{"compound": "CuPt-ordered InGaSb2", "system": "at a pressure of 8 GPa", "method": "DFT (PBE)", "remark": "without LO-TO splitting", "ω_max(Γ) [cm-1]": 239}
{"compound": "zinc-blende InP", "method": "PBE0", "computed band-gap energy [eV]": 2.00, "lab value": "band gap = 1.35 eV (cubic (-43m))"}
{"compound": "α-NiS", "space_group": "P6_3/mmc", "method": "DFT-LDA", "density of states N(E) averaged over approximately EF ± 0.2 eV [states/eV per atom]": 0.585, "average Fermi velocity [10⁵ m/s]": 3.747}
{"compound": "Si3Ge5", "space_group": "Pm", "system": "+2% biaxial strain in the (010) plane, other dimensions held", "method": "DFT (PBEsol)", "remark": "doubtful", "strain-induced change in total energy [meV per atom]": 10.19}